crystal, space group, case, functional, remark, result
Ge2BiSbTe2Se3, Cm, -, DFT-PBE, doubtful: the cell and its end members may not have kept one structure, formation energy referenced to the Cm phases of Ge2BiSbTe5 and Ge2BiSbSe5 3.674 meV/atom
ordered CdS0.8Te0.2, R3m, "(11-20) facet, 6.3 Å thick layer", MACE-MPA-0 (machine-learned potential), -, γ_surf 0.29 J/m²